{"compound": "4H-silicon carbide", "system": "Mg at the Si position adjacent to a H interstitial (Mg_Si–H_i), 4H polytype, charge 0, spin 1/2, on the quasi-cubic site of Si, about C1 symmetry, nucleus: C with 4 Si at 1.88 to 1.90 Å, 2.84 Å from the atom with the most spin", "method": "r2SCAN on HSE06 geometries", "remark": "in a test radical the isotropic part was over 25% off the all-electron value", "isotropic ¹³C hyperfine coupling a [MHz]": 17.8, "axial ¹³C hyperfine coupling b (A∥ = a + 2b) [MHz]": 10.5}